Computed values

We ran PET-OMat corrected by r²SCAN+rVV10, by classical dynamics on ErNa₃Cl₆ [Fddd] (element: Na, temperature: 600, vacancies: 2) and found that its log₁₀ of the sodium self-diffusion coefficient (or its upper limit) from molecular dynamics with a DFT-corrected interatomic potential at 600 K with 2% of Na sites vacant is -5.54 cm²/s, its log Na-ion conductivity (or upper bound) at 600 K with 2% Na vacancies is -0.73 log₁₀ of S/cm and its Arrhenius activation energy of sodium diffusivity with 2% of sodium sites unoccupied from MD simulations using a DFT-corrected machine-learning potential is 0.41 eV.